DFT results

L12 CuPt₃, (110) face | r2SCAN+rVV10 | E_surf: 2.4 J m-2